DFT results

Calculations on a single ruthenium atom substituted into the iridium lattice 3.8 Å beneath the (100) face with RPBE on rescaled rev-vdW-DF2 geometries (remark: the same calculation in rev-vdW-DF2 missed its lab check on pure metals; the real surface reconstructs, unlike this one) yield a substitutional energy of Ru at the Ir site (μ_Ru and μ_Ir from the pure solids) of -0.11 eV.